Tl$_2$ZnF$_4$ (I4/mmm), biaxially strained by -2% in the (001) plane; HSE06 hybrid DFT; (001) out-of-plane strain: 2.850 %
USbAsO$_6$, sheet, +2% in-plane biaxial strain; MGGAC; calculated direct band gap: 2.146 eV
Pt2Al3 (P-3m1), +2% uniaxial strain along [11-20], other dimensions held; EV93; electronic DOS in a window of about ±0.2 eV centered on the Fermi energy: 0.179 states/eV per atom
C2H2N2O (Pnma); rVV10; m$_h$* (harmonic average over directions): 3.823 m_0
Y$_2$Mn$_2$Ga$_2$Ge (C2/m); r2SCAN meta-GGA; electronic DOS in a window of about ±0.2 eV centered on the Fermi energy: 0.634 states/eV per atom
MgCd3Po4 (P-43m); BEEF-vdW; formation energy: -0.37 eV per atom
HfMn$_2$Ga$_5$ (I4/mmm), in the ferromagnetic phase; DFT (PBEsol); electronic DOS in a window of about ±0.4 eV centered on the Fermi energy: 0.415 states/eV per atom; spin polarization around the Fermi energy: -13.34 %; largest single-site spin moment (m$_{max}$): 2.234 μB
dhcp Al (P6$_3$/mmc), biaxially strained by +1.5% in the (0001) plane; PET-MAD-S 1.6 (machine-learned potential); elastic strain energy: 3.342 meV per atom; mean biaxial stress (tension positive): 2.224 GPa
BaSn$_2$Te$_3$ (P$\bar{3}$m1); SCAN; calculated direct band gap: 0.720 eV
Nb2GaAl3 (R-3m); HSE06 hybrid DFT; lowest optical-branch frequency at the BZ center (negative for an imaginary mode): 92.84 1/cm
Ca$_3$Au$_2$Zn$_2$Sb$_4$ (P$\bar{3}$m1); HSE06 hybrid DFT (remark: doubtful: it includes the strain energy of another functional's geometry); formation energy: -0.73 eV per atom
TaWCo$_3$Cu (R3m); HSE06 hybrid DFT; formation energy: 0.04 eV per atom